DFT results

β-silyl rubidium | r2SCAN meta-GGA | volume: 18.3 Å³ per atom
rhombohedral Rb3CdInCl6 in R-3c | G0W0 with the Bethe-Salpeter equation (from r2SCAN) | calculated optical gap by G0W0 and the Bethe-Salpeter equation: 4.64 eV | energy of the lowest direct exciton by G0W0 and the Bethe-Salpeter equation: 4.71 eV | calculated binding energy of the exciton that the optical gap counts: 1.13 eV
orthorhombic AgHCl3 in Pnma | r2SCAN meta-GGA | volume: 22.1 Å³ per atom
monoclinic (C4H6N2Br)Br in P21/m | r2SCAN+D4 | density: 1.99 g/cm³ | energy above competing phases: 265 meV/atom
orthorhombic CsCu2IBr2 in Cmcm | r2SCAN+rVV10 | density: 5.07 g/cm³ | energy above competing phases: -8 meV/atom | cohesive energy: 3.12 eV/atom
hexagonal VHTe2 in P63/mmc | HSE06 hybrid DFT | calculated least direct gap: 1.76 eV
tetragonal EuGa2H8 in I-4 | HSE06 hybrid DFT | volume: 13.2 Å³ per atom
rhombohedral FeScF6 in R-3 | r2SCAN meta-GGA | bulk modulus: 16 GPa